Computed values

| formula | symmetry | theory | net moment [μB per atom] |
|---|---|---|---|
| LiOH·H₂O | C2/m | r²SCAN+D4 | 0.0 |